Relaxed structures from a DFT study of the reaction Nb-O + HCl → Nb-Cl + H-O of one molecule with one Nb-O bond in amorphous Nb2O5

They can include metastable forms, forms that only their symmetry keeps from distorting, and reference structures, such as a clean host or a free molecule. Many lattices were held, and may come from another functional. Learned potentials proposed many of the starting structures, and made any amorphous part.

A cell of the film after the reaction (1 Cl, 1 H, 30 Nb and 75 O atoms), relaxed in r2SCAN+rVV10:
107
Lattice="11.7496 0.6329 -0.6674 0.645 11.8443 -0.1247 -0.666 -0.1258 11.2873" pbc="T T T"
O 10.514 11.848 -0.637
O 1.889 1.099 0.133
Nb 10.31 3.878 0.111
O 3.095 9.498 0.216
Nb 5.385 5.63 0.348
Nb 6.409 12.018 0.436
Nb 11.561 10.662 0.49
O 4.588 1.642 0.557
O 11.19 2.218 0.629
O 11.836 6.728 0.662
O 8.959 5.032 0.778
O 3.91 4.386 0.941
O 8.013 10.612 0.891
O 4.426 7.047 1.054
Nb 8.486 8.736 1.141
O 10.465 9.202 1.224
O 6.563 4.907 1.529
Nb 2.965 8.231 1.486
O 7.192 7.519 1.583
O 5.423 10.959 1.616
Nb 3.671 2.771 1.78
O 1.314 10.994 1.813
Nb 1.07 0.98 1.939
O 11.114 4.305 1.928
O 10.432 11.78 2.007
O 6.878 1.024 2.088
O 1.833 3.002 2.1
O 1.079 8.504 2.107
Nb 11.627 7.715 2.225
O 9.557 7.265 2.274
Nb 8.15 5.845 2.359
Nb 8.729 11.63 2.576
O 3.012 0.75 2.683
O 3.832 9.206 2.857
Cl 2.426 6.361 3.187
O 8.343 9.752 3.209
O 4.672 2.967 3.328
Nb 4.406 10.943 3.284
O 11.71 6.17 3.576
O 8.939 4.805 3.696
O 0.583 1.534 3.76
O 6.803 6.269 3.781
Nb 0.557 3.402 3.946
O 11.603 8.737 3.978
O 5.951 10.746 4.25
H 11.582 6.487 4.49
O 8.572 12.004 4.484
O 2.402 3.763 4.723
O 2.951 10.898 4.678
O 11.242 3.876 4.846
Nb 7.657 9.958 5.058
Nb 4.128 3.234 5.17
Nb 9.481 4.176 5.482
O 5.232 4.76 5.457
Nb 6.247 6.356 5.529
O 7.096 8.331 5.476
O 3.615 1.377 5.584
O 8.719 2.532 5.619
O 4.666 7.397 5.733
O 5.974 2.251 5.804
Nb 11.256 9.232 5.75
O 9.536 9.848 5.796
O 8.167 5.736 6.093
O 10.67 7.322 6.133
Nb 7.346 1.2 6.181
O 0.562 10.22 6.303
Nb 2.43 10.57 6.393
O 7.156 11.193 6.501
O 2.914 8.804 6.747
O 10.159 4.719 7.149
O 3.712 3.268 7.198
O 4.271 11.035 7.231
O 1.563 0.505 7.422
Nb 9.525 6.57 7.416
Nb 3.438 1.234 7.468
O 5.959 6.483 7.641
Nb 4.177 7.578 7.616
O 3.302 5.85 7.845
O 8.319 7.951 7.831
O 8.001 1.314 7.923
O 0.417 8.39 8.199
O 5.075 0.936 8.288
O 5.601 8.864 8.309
Nb 6.038 10.758 8.382
O 11.134 1.892 8.617
Nb 3.047 4.219 8.785
O 10.764 6.974 8.931
O 2.449 2.175 9.029
O 7.736 10.956 9.02
O 8.313 5.727 9.056
Nb 7.123 7.06 9.147
O 3.084 8.073 9.194
O 1.714 10.653 9.196
Nb 1.004 0.775 9.527
O 1.459 4.697 9.695
Nb 1.448 8.85 9.708
Nb 7.974 0.891 9.809
O 4.375 4.327 9.985
O 5.257 10.989 10.116
O 11.558 9.871 10.211
O 8.592 2.661 10.276
O 10.928 4.54 10.353
O 5.714 6.488 10.355
O 7.834 8.198 10.632
O 6.464 1.083 10.781
Nb 0.151 5.612 10.786
O 1.309 7.096 11.094

A cell of the film after the reaction (1 Cl, 1 H, 30 Nb and 75 O atoms), relaxed in r2SCAN+rVV10:
107
Lattice="11.7496 0.6329 -0.6674 0.645 11.8443 -0.1247 -0.666 -0.1258 11.2873" pbc="T T T"
O 10.508 11.944 -0.608
O 2.068 7.248 -0.157
Nb 10.405 3.916 0.246
O 3.216 9.512 0.298
O 2.069 1.372 0.395
Nb 5.32 5.546 0.377
O 4.705 1.569 0.531
Nb 11.45 10.819 0.497
Nb 6.54 11.991 0.47
O 11.86 6.784 0.649
O 11.259 2.229 0.72
O 3.805 4.258 0.828
O 8.975 5.047 0.835
O 8.134 10.618 0.958
Nb 8.588 8.757 1.216
O 4.339 6.821 1.343
O 10.556 9.271 1.263
O 6.55 4.875 1.514
Nb 3.051 8.212 1.512
Nb 3.522 2.635 1.635
O 7.269 7.546 1.708
O 5.52 10.947 1.667
O 1.289 10.952 1.901
O 6.94 1.03 2.119
O 11.044 4.289 2.093
O 10.465 11.849 2.142
Nb 1.031 0.961 2.258
O 1.789 3.016 2.33
O 9.628 7.238 2.341
Nb 8.131 5.863 2.383
Nb 11.653 7.626 2.375
O 1.409 8.082 2.475
O 3.008 0.678 2.707
Nb 8.766 11.655 2.706
O 3.967 9.117 2.925
O 4.506 2.929 3.221
O 8.335 9.769 3.282
Nb 4.46 10.885 3.283
O 8.921 4.883 3.779
O 6.736 6.228 3.809
O 0.632 5.576 3.935
O 0.575 1.546 3.962
Nb 0.609 3.554 4.055
O 11.496 8.666 4.086
O 5.952 10.792 4.332
O 2.923 10.898 4.629
O 8.61 11.992 4.591
O 2.459 3.781 4.799
O 11.26 4.104 4.934
Nb 4.187 3.168 5.102
Nb 7.622 9.968 5.132
O 5.302 4.666 5.512
O 7.023 8.341 5.519
O 3.581 1.36 5.597
O 5.995 2.101 5.578
Nb 9.471 4.281 5.573
Nb 6.218 6.333 5.556
O 4.601 7.317 5.718
O 8.724 2.627 5.751
Nb 11.213 9.232 5.832
O 9.47 9.762 5.832
O 8.137 5.803 6.17
O 0.536 10.212 6.231
Nb 7.383 1.266 6.304
Nb 2.38 10.586 6.334
O 10.632 7.382 6.352
O 7.145 11.21 6.613
O 2.855 8.82 6.686
O 3.674 3.247 7.2
O 4.263 11.014 7.165
O 10.096 4.779 7.275
O 1.535 0.456 7.53
Nb 3.33 1.26 7.472
Nb 9.468 6.62 7.565
Nb 4.083 7.585 7.59
Cl 10.124 12.011 7.624
O 5.87 6.526 7.72
O 3.207 5.881 7.806
O 8.228 8.003 7.971
O 7.246 1.838 8.084
O 5.492 8.925 8.249
O 0.411 8.523 8.296
Nb 5.884 10.786 8.353
O 4.856 0.902 8.455
H 8.446 10.421 8.48
Nb 3.008 4.253 8.767
O 7.786 10.86 9.046
O 2.419 2.238 9.079
O 10.684 7.034 9.073
O 8.188 5.742 9.152
Nb 7.014 7.077 9.238
O 3.046 8.158 9.17
O 1.673 10.787 9.496
O -0.473 1.518 9.585
Nb 8.034 1.093 9.695
O 1.447 4.752 9.696
Nb 1.097 0.907 9.8
Nb 1.442 8.941 9.804
O 4.376 4.375 9.933
O 5.376 10.877 10.165
O 8.68 2.726 10.333
O 11.01 4.552 10.472
O 5.587 6.582 10.499
O 6.568 1.005 10.745
O 7.814 8.192 10.722
Nb 0.154 5.681 10.86
O -0.138 9.199 11.06

A cell of the film after the reaction (1 Cl, 1 H, 30 Nb and 75 O atoms), relaxed in r2SCAN+rVV10:
107
Lattice="11.3899 -0.5111 0.0413 -0.4884 11.5831 0.5263 0.0426 0.534 10.9137" pbc="T T T"
O 10.162 0.418 0.308
Nb 0.572 8.47 0.718
O 2.587 4.631 0.82
O 10.053 7.025 0.806
O 7.425 7.274 0.836
O 7.519 -0.064 0.89
O 0.884 6.546 0.928
O 3.347 2.104 0.961
O 4.853 6.398 1.035
O -0.031 3.898 1.069
O 8.49 4.822 1.232
Nb 10.406 5.087 1.198
Nb 6.661 5.458 1.229
Nb 3.042 6.434 1.208
O 4.979 9.583 1.426
Nb 1.659 3.086 1.47
O 2.55 8.393 1.478
O 5.794 3.821 1.718
Nb 9.09 -0.187 1.843
H 3.584 0.435 1.762
O 9.044 9.527 1.865
O 5.746 1.193 2.154
O 0.096 8.998 2.503
O 0.728 1.605 2.581
Nb 5.534 10.936 2.607
O 3.3 11.157 2.719
O 9.065 1.261 3.002
O 10.564 5.332 3.034
O 2.968 6.168 3.082
O 2.067 3.673 3.195
O 6.541 5.913 3.155
Nb 5.505 2.747 3.265
O 8.649 7.563 3.303
O 7.202 10.331 3.536
Nb 10.111 8.582 3.803
O 9.955 10.511 4.049
O 3.996 1.464 4.143
O 7.104 2.807 4.109
Nb 0.406 0.824 4.211
O 4.503 4.052 4.196
Nb 2.811 4.936 4.482
Nb 7.324 6.85 4.532
Cl 2.944 8.688 4.538
O 5.043 10.724 4.55
O 9.919 3.471 4.745
O 5.841 8.265 4.69
O 1.178 10.983 4.717
Nb 3.113 11.155 4.773
Nb 8.802 1.967 4.911
Nb 10.569 5.267 5.015
O 10.763 7.315 4.998
O 7.644 0.321 5.131
O 1.051 5.412 5.056
O 8.628 5.723 5.24
O 10.32 0.882 5.343
O 1.586 1.676 5.505
Nb 6.839 10.131 5.539
O 8.245 8.608 5.565
O 3.74 6.185 5.786
Nb 4.729 7.771 6.259
Nb 3.263 1.733 6.424
O 2.977 3.819 6.394
O 6.44 6.631 6.354
O 5.214 2.159 6.521
O 8.062 2.459 6.646
O 3.122 11.462 6.649
O 5.533 9.606 6.87
O 10.627 4.983 6.997
O 10.293 9.223 7.212
O 3.341 8.535 7.292
O 7.84 10.191 7.429
O 5.523 4.413 7.641
Nb 8.616 8.299 7.557
Nb 3.57 5.085 7.738
Nb 6.517 2.54 7.767
O 8.592 6.356 7.943
O 1.366 9.798 7.93
O 2.027 6.258 8.05
O 4.755 6.668 8.13
O 6.723 0.589 8.154
O 2.965 1.663 8.236
O 0.088 0.522 8.439
Nb 6.642 5.936 8.365
Nb 9.652 4.568 8.502
O 6.935 8.103 8.55
O 7.747 4.098 8.567
Nb 2.107 8.054 8.617
Nb -0.21 10.142 8.825
Nb 6.393 10.316 8.791
O 10.336 2.758 8.864
O 3.345 4.082 9.24
O 9.354 8.668 9.321
O 5.51 2.534 9.54
O 4.671 9.892 9.518
O 0.4 8.325 9.594
Nb 11.218 1.372 9.736
Nb 3.755 2.25 10.028
O 10.277 5.331 9.995
O 6.489 5.787 10.181
O 3.096 7.965 10.193
O 7.501 10.199 10.273
O 4.066 0.414 10.43
O 1.406 2.468 10.437
O 1.708 10.296 10.554
O 10.708 9.822 10.908
Nb 3.572 10.095 11.031
Nb 8.763 8.999 11.234

A cell of the film with the gas or its products, at a minimum along the reaction's path (1 Cl, 1 H, 30 Nb and 75 O atoms), relaxed in r2SCAN+rVV10:
107
Lattice="11.51 -0.0138 0.5725 -0.0095 10.7479 0.6406 0.5719 0.6494 11.3502" pbc="T T T"
O 5.165 1.61 0.368
Nb 3.151 1.596 0.455
O 4.777 5.323 0.653
O 9.988 1.38 0.76
Nb 2.422 6.587 0.798
O 10.495 5.41 0.933
Nb 10.146 7.364 0.99
Nb 5.57 3.312 1.086
H 7.97 3.207 1.198
O 3.672 3.196 1.411
O 3.953 7.702 1.42
O 7.427 2.461 1.541
O 0.723 7.022 1.619
O 1.745 1.18 1.669
O 8.211 10.46 2
Nb 9.049 1.34 2.441
O 2.936 5.753 2.421
O 6.254 7.493 2.503
Nb 6.644 9.44 2.529
O 5.659 4.533 2.807
Nb 4.765 6.34 2.818
O 9.426 3.187 2.939
O 9.866 7.61 2.901
O 0.923 9.392 3.102
O 10.653 0.667 3.249
Nb 0.944 0.537 3.257
O 5.472 2.152 3.351
Nb 0.152 7.794 3.354
O 5.456 10.424 3.464
O 8.253 5.809 3.757
O 2.965 0.396 3.878
O 8.103 0.915 4.01
O 4.137 7.741 4.105
O 7.769 8.935 4.094
O 0.83 2.181 4.213
Nb 4.649 0.664 4.412
Nb 9.182 4.265 4.422
O 1.246 6.929 4.543
Nb 5.608 3.683 4.627
O 10.927 4.766 4.628
O 4.996 5.604 4.76
Nb 8.48 7.394 4.78
O 7.42 3.33 4.983
O 4.124 2.522 5.221
O 10.212 8.13 5.333
O 1.785 4.495 5.465
O 0.523 10.268 5.571
O 9.739 2.792 5.787
O 6.771 7.302 5.794
Nb 4.898 7.422 5.78
O 4.934 9.471 5.812
O 6.323 0.809 5.938
Nb 8.293 1.311 5.93
Nb 11.742 3.411 6.05
O 8.889 5.88 6.221
Nb 1.294 6.139 6.367
O 4.016 0.592 6.654
O 5.517 3.87 6.67
O 3.277 6.607 6.699
O 0.426 7.762 6.81
O 9.39 10.643 6.937
O 0.607 2.556 7.076
O 11.159 5.146 7.248
Nb 4.455 2.462 7.255
Nb 10.93 9.356 7.322
O 7.926 1.926 7.674
Nb 5.384 9.957 7.712
O 4.925 8.04 7.777
O 2.88 3.182 7.854
Nb 9.225 5.859 8.086
O 9.439 8.067 8.178
O 7.16 9.63 8.249
O 1.669 5.929 8.381
O 8.474 4.242 8.513
O 2.498 8.622 8.648
O 5.542 2.095 8.782
Nb 3.37 6.855 8.765
Nb 1.373 2.439 8.89
O 4.844 5.673 8.944
O 11.569 9.92 8.939
O 7.669 6.627 9.08
O 1.913 0.651 9.178
Nb 7.286 2.833 9.242
O 4.8 10.153 9.503
O 11.049 1.552 9.628
O 10.456 5.93 9.58
Nb 8.222 8.727 9.565
Nb 1.405 9.545 9.835
O 0.563 3.839 9.915
O 8.928 10.296 10.207
O 2.844 2.798 10.331
Nb 6.061 6.374 10.293
O 8.32 1.938 10.404
O 6.459 4.289 10.385
O 4.32 7.626 10.389
O 6.616 8.26 10.574
Nb 11.928 5.685 10.659
O 2.421 6.087 10.698
Nb 9.954 0.771 10.81
O 11.976 7.815 10.785
O 2.597 9.084 11.286
Nb 4.849 9.652 11.32
O 9.228 8.109 11.366
O 11.194 9.958 11.838
Cl 8.074 5.761 11.97
O 3.979 11.114 12.023
O 6.455 10.239 12.127

A cell of the film after the reaction (1 Cl, 1 H, 30 Nb and 75 O atoms), relaxed in r2SCAN+rVV10:
107
Lattice="11.51 -0.0138 0.5725 -0.0095 10.7479 0.6406 0.5719 0.6494 11.3502" pbc="T T T"
O 5.102 1.61 0.422
Nb 3.114 1.615 0.453
H 7.384 1.796 0.548
O 4.766 5.356 0.685
O 9.951 1.376 0.773
Nb 2.44 6.578 0.812
O 10.508 5.384 0.947
Nb 10.145 7.316 1.007
Nb 5.516 3.331 1.133
O 7.339 2.237 1.447
O 3.617 3.262 1.368
O 3.95 7.72 1.43
O 0.731 7.009 1.632
O 1.741 1.205 1.686
O 8.233 10.39 1.935
Nb 9.011 1.557 2.394
O 2.948 5.775 2.453
O 6.273 7.521 2.491
Nb 6.663 9.462 2.512
O 5.675 4.563 2.82
Nb 4.78 6.373 2.822
O 9.298 3.323 2.95
O 9.871 7.607 2.912
O 0.888 9.399 3.103
Nb 0.879 0.544 3.242
O 10.668 0.793 3.235
O 5.431 2.22 3.325
Nb 0.149 7.785 3.356
O 5.511 10.468 3.49
O 8.216 5.861 3.79
O 2.975 0.393 3.868
O 8.171 0.957 3.992
O 4.158 7.767 4.105
O 7.777 8.97 4.104
O 0.874 2.169 4.276
Nb 4.64 0.667 4.396
Nb 9.14 4.35 4.539
Nb 5.593 3.709 4.643
O 10.917 4.756 4.632
O 1.244 6.933 4.556
O 5.011 5.634 4.771
Nb 8.458 7.441 4.809
O 7.391 3.34 5.016
O 4.136 2.517 5.235
O 10.209 8.116 5.36
O 1.775 4.492 5.486
O 0.493 10.271 5.571
O 9.73 2.801 5.798
O 6.78 7.337 5.843
Nb 4.893 7.434 5.794
O 4.887 9.467 5.827
O 6.373 0.729 5.892
Nb 8.29 1.279 5.896
Nb 11.731 3.393 6.057
O 8.881 5.814 6.214
Nb 1.303 6.135 6.378
O 4.051 0.611 6.671
O 5.475 3.901 6.69
O 3.285 6.61 6.708
O 0.439 7.763 6.823
O 9.374 10.619 6.95
O 0.546 2.557 7.106
Nb 4.415 2.492 7.273
O 11.149 5.166 7.257
Nb 10.926 9.34 7.325
O 7.9 1.936 7.663
Nb 5.394 9.955 7.713
O 2.825 3.186 7.847
O 4.933 8.039 7.793
Nb 9.251 5.857 8.095
O 9.429 8.033 8.167
O 7.165 9.606 8.273
O 1.68 5.921 8.393
O 8.475 4.253 8.529
O 2.504 8.613 8.647
O 5.515 2.118 8.787
Nb 3.389 6.843 8.783
Nb 1.333 2.417 8.903
O 4.858 5.666 8.959
O 11.55 9.9 8.953
O 7.681 6.618 9.109
O 1.906 0.63 9.163
Nb 7.277 2.835 9.208
O 4.819 10.157 9.505
O 10.463 5.917 9.592
Nb 8.21 8.691 9.576
O 11.032 1.524 9.681
Nb 1.405 9.524 9.826
O 0.541 3.828 9.934
O 8.918 10.277 10.23
O 2.809 2.788 10.314
Nb 6.081 6.355 10.324
O 8.269 1.928 10.434
O 6.425 4.256 10.404
O 4.329 7.624 10.396
O 6.631 8.246 10.605
Nb 11.944 5.67 10.665
O 2.432 6.077 10.711
Nb 9.948 0.675 10.839
O 11.977 7.799 10.796
O 2.594 9.066 11.29
Nb 4.815 9.674 11.326
O 9.236 8.064 11.369
O 11.198 9.931 11.855
Cl 8.052 5.659 11.98
O 3.926 11.13 12.002
O 6.411 10.269 12.136

A cell of the film with the gas or its products, at a minimum along the reaction's path (1 Cl, 1 H, 30 Nb and 75 O atoms), relaxed in r2SCAN+rVV10:
107
Lattice="11.3899 -0.5111 0.0413 -0.4884 11.5831 0.5263 0.0426 0.534 10.9137" pbc="T T T"
O 10.48 0.309 0.43
O 2.832 2.248 0.516
O 10.105 7.068 0.696
Nb 0.584 8.598 0.733
Nb 3.555 9.846 0.68
O 7.459 7.202 0.821
O 7.693 0.11 0.856
O 2.764 4.959 0.888
Nb 10.307 5.137 1.07
O 0.97 6.759 1.13
O 0.106 4.102 1.163
O 5.387 9.694 1.183
Nb 1.801 3.367 1.526
O 8.549 4.83 1.451
Nb 6.557 5.575 1.523
Nb 3.028 6.671 1.52
O 4.981 6.573 1.745
O 8.937 9.504 1.74
Nb 9.262 -0.019 1.841
O 2.406 8.679 1.835
O 5.521 3.946 2.018
O 5.781 1.264 2.086
O -0.042 9.42 2.277
O 0.816 1.936 2.638
O 3.632 10.738 2.624
Nb 5.744 11.028 2.564
O 9.088 1.441 2.962
O 2.763 3.667 3.088
O 10.611 5.46 3.069
O 8.594 7.472 3.233
Nb 5.354 2.66 3.338
O 2.834 6.299 3.412
O 7.381 10.437 3.511
O 6.83 5.58 3.566
Nb 9.953 8.732 3.623
O 4.028 1.267 3.911
O 10.058 10.718 3.926
Nb 0.506 1.004 4.144
O 6.941 2.585 4.226
O 5.935 8.174 4.54
O 5.266 10.807 4.516
Nb 3.155 10.85 4.53
Nb 2.732 4.862 4.629
O 10.905 7.51 4.553
O 1.292 11.059 4.573
O 9.478 3.878 4.705
O 0.857 4.711 4.677
Nb 7.468 6.891 4.666
Nb 8.814 2.17 4.893
O 4.229 3.522 4.932
Nb 10.702 5.418 4.899
O 3.364 8.969 5.084
O 10.503 1.279 5.197
O 8.008 0.219 5.293
O 1.783 1.824 5.341
O 8.426 8.812 5.313
Nb 6.929 10.169 5.521
O 9.015 6.341 5.728
O 3.916 6.11 5.826
Nb 3.584 1.755 5.97
Nb 4.614 7.925 5.963
O 3.315 11.492 6.409
Cl 1.178 6.927 6.453
O 5.517 2.197 6.598
O 2.404 4.17 6.644
O 6.732 7.051 6.608
O 8.28 2.398 6.727
H 1.472 3.913 6.774
O 5.427 9.59 6.83
O 10.429 8.578 6.995
O 10.472 4.533 7.089
Nb 8.661 7.952 7.335
O 7.7 9.638 7.463
O 3.225 1.691 7.825
O 3.79 7.769 7.766
Nb 6.725 2.176 7.908
Nb 3.159 5.609 7.933
O 1.604 9.777 7.915
O 5.052 5.374 8.08
O 6.838 0.299 8.162
O 8.519 6.193 8.298
O 10.717 11.193 8.42
O 7.567 3.917 8.633
Nb 9.543 4.146 8.562
Nb -0.237 9.849 8.559
Nb 6.64 6.053 8.809
Nb 6.114 9.969 8.8
O 10.157 2.302 8.961
O 6.395 7.878 9.04
O 3.048 4.129 9.104
O 9.302 8.483 9.146
Nb 2.535 8.577 9.091
O 2.229 6.606 9.184
O 5.357 2.538 9.306
O 4.346 9.975 9.421
Nb 11.104 0.727 9.503
O 1.383 1.746 9.609
Nb 3.531 2.287 9.609
O 0.566 8.367 9.646
O 10.196 5.038 10.073
O 7.436 10.06 10.184
O 3.944 0.555 10.496
O 1.919 10.135 10.494
O 6.41 5.562 10.594
O 10.681 9.983 10.59
O 3.522 8.221 10.799
Nb 8.71 9.002 11.11

A cell of the film after the reaction (1 Cl, 1 H, 30 Nb and 75 O atoms), relaxed in r2SCAN+rVV10:
107
Lattice="11.3899 -0.5111 0.0413 -0.4884 11.5831 0.5263 0.0426 0.534 10.9137" pbc="T T T"
O 10.518 0.352 0.395
O 2.908 1.973 0.596
O 10.118 7.087 0.628
O 1.265 10.237 0.692
O 7.442 7.2 0.847
Nb 0.577 8.434 0.788
O 7.781 0.167 0.887
O 2.732 4.68 0.881
O 0.925 6.522 0.89
O 0.053 3.936 1.068
Nb 3.108 6.564 1.069
O 8.511 4.809 1.25
Nb 10.466 5.074 1.172
O 4.911 6.549 1.174
Nb 3.032 10.001 1.346
Nb 6.731 5.474 1.356
Nb 1.784 3.183 1.466
O 5.033 9.829 1.461
O 8.891 9.559 1.573
Nb 9.403 -0.085 1.857
O 5.593 1.26 1.956
O 5.538 3.992 1.991
O 2.319 8.323 2.103
O -0.198 9.061 2.465
Nb 5.841 11.12 2.516
O 0.791 1.717 2.637
O 3.045 10.98 2.905
O 9.201 1.35 2.993
O 10.575 5.339 2.967
O 2.971 6.085 2.997
O 2.433 3.569 3.154
Nb 5.393 2.654 3.274
O 8.838 7.526 3.27
O 6.807 5.752 3.361
O 7.438 10.457 3.501
Nb 10.21 8.57 4.026
O 10.134 10.595 3.982
O 4.094 1.359 4.07
O 6.994 2.519 4.11
Nb 0.529 0.944 4.234
Nb 2.83 4.978 4.427
O 6.013 8.297 4.42
O 5.247 10.867 4.418
Nb 7.464 7.001 4.521
O 9.436 3.827 4.582
O 4.317 3.666 4.732
O -0.232 7.7 4.812
Nb 8.816 2.084 4.921
O 0.977 5.185 4.905
Nb 3.167 10.907 4.914
O 1.245 11.02 4.966
Nb 10.584 5.285 5.055
O 3.388 9.025 5.128
O 7.956 0.253 5.292
O 10.498 1.244 5.263
O 1.783 1.972 5.345
O 8.421 8.818 5.322
O 4.036 6.246 5.359
Nb 6.919 10.185 5.444
O 8.915 6.359 5.688
Nb 4.689 7.877 5.901
Nb 3.566 2.078 5.969
O 3.854 0.127 6.071
O 6.653 7.059 6.465
O 5.504 2.471 6.617
O 2.68 4.228 6.614
O 8.278 2.447 6.715
H 1.735 4.006 6.708
O 5.469 9.653 6.704
O 10.455 4.576 6.923
O 10.397 8.625 6.888
Nb 8.621 7.942 7.295
O 7.724 9.688 7.427
Cl 1.222 6.744 7.646
O 3.847 7.687 7.61
O 3.238 1.834 7.824
Nb 6.672 2.234 7.938
O 5.044 5.227 7.939
O 1.64 9.847 7.86
O 6.766 0.325 8.065
O 8.494 6.128 8.166
O 10.897 11.279 8.203
Nb 3.222 5.471 8.364
Nb 9.545 4.066 8.491
Nb -0.294 9.96 8.463
O 7.584 3.872 8.683
Nb 6.639 6.007 8.672
Nb 6.153 10.012 8.678
O 10.154 2.244 8.85
O 6.502 7.831 8.868
Nb 2.708 8.682 8.881
O 9.335 8.43 9.05
O 4.333 9.752 9.052
O 2.891 4.035 9.33
O 5.362 2.47 9.359
Nb 11.117 0.67 9.457
O 1.402 1.671 9.6
Nb 3.551 1.976 9.702
O 0.679 8.762 9.725
O 3.102 6.738 9.791
O 10.21 4.927 9.909
O 7.312 9.993 10.164
O 10.395 10.205 10.329
O 6.389 5.522 10.429
O 2.897 8.863 10.834
O 3.459 11.858 10.791
Nb 8.699 9.002 11.073

A cell of the film after the gas was taken out (30 Nb and 75 O atoms), relaxed in r2SCAN+rVV10:
105
Lattice="11.3899 -0.5111 0.0413 -0.4884 11.5831 0.5263 0.0426 0.534 10.9137" pbc="T T T"
O 10.387 0.276 0.277
O 2.863 2.143 0.638
Nb 0.661 8.373 0.68
Nb 3.623 9.841 0.677
O 10.126 6.956 0.772
O 7.534 7.171 0.802
O 7.722 0.081 0.893
O 0.063 3.926 0.964
O 2.835 4.692 1.099
O 0.97 6.548 1.101
Nb 10.422 5.078 1.272
O 5.423 9.672 1.318
Nb 3.24 6.488 1.367
O 8.527 4.777 1.462
Nb 6.727 5.468 1.487
O 5.071 6.596 1.482
Nb 1.68 3.223 1.572
O 2.632 8.428 1.651
Nb 9.296 -0.099 1.824
O 9.058 9.456 1.779
O 5.776 1.248 2.009
O 5.598 3.931 1.969
O 0.127 9.177 2.314
O 0.768 1.676 2.543
Nb 5.763 11.016 2.634
O 3.623 10.712 2.682
O 9.206 1.353 2.973
O 10.636 5.279 3.088
O 8.664 7.439 3.248
Nb 5.471 2.631 3.291
O 1.919 3.831 3.35
O 3.109 6.245 3.332
O 6.737 5.684 3.514
O 7.416 10.445 3.546
Nb 10.082 8.645 3.598
O 4.06 1.345 3.912
O 10.097 10.573 3.939
Nb 0.525 0.888 4.154
O 7.07 2.561 4.171
O 5.95 8.322 4.537
O 4.253 3.659 4.571
Nb 2.767 4.968 4.603
Nb 7.392 6.998 4.612
Nb 3.202 10.897 4.594
O 5.305 10.916 4.578
O 1.313 10.988 4.646
O 10.925 7.394 4.669
O 9.672 3.77 4.779
Nb 8.89 2.081 4.914
Nb 10.602 5.442 5.126
O 3.419 9.056 5.141
O 1.033 5.612 5.227
O 8.056 0.232 5.331
O 10.526 1.128 5.257
O 1.766 1.799 5.279
O 8.433 8.801 5.333
Nb 6.966 10.18 5.563
O 8.855 6.348 5.743
O 3.79 6.28 5.905
Nb 3.547 1.904 5.959
Nb 4.642 7.974 6.06
O 3.298 11.629 6.448
O 2.717 3.985 6.525
O 5.457 2.446 6.572
O 6.595 7.108 6.567
O 8.239 2.421 6.692
O 5.512 9.73 6.888
O 10.407 8.463 7.038
O 10.503 4.899 7.09
Nb 8.623 7.959 7.322
O 7.788 9.675 7.494
O 3.231 1.732 7.84
Nb 3.131 5.237 7.834
O 3.901 8.083 7.806
Nb 6.684 2.271 7.881
O 1.463 9.723 7.878
O 6.801 0.382 8.146
O 5.027 5.322 8.06
O 1.856 6.572 8.12
O 8.422 6.182 8.255
Nb 9.515 4.327 8.555
Nb -0.285 9.774 8.631
O 10.581 11.136 8.575
O 7.558 3.898 8.665
O 10.184 2.476 8.808
Nb 6.564 6.095 8.802
Nb 2.369 8.316 8.908
Nb 6.19 10.048 8.864
O 6.426 7.914 9.021
O 9.261 8.41 9.188
O 5.298 2.522 9.329
O 2.903 4.106 9.27
Nb 11.048 0.919 9.407
O 1.357 1.825 9.597
O 0.462 8.173 9.598
Nb 3.486 2.244 9.673
O 4.605 9.933 9.831
O 10.125 5.076 10.057
O 7.538 10.101 10.202
O 3.243 7.467 10.375
O 2.065 9.821 10.419
O 3.793 0.495 10.518
O 6.418 5.539 10.552
O 10.793 9.723 10.676
Nb 8.794 8.946 11.115
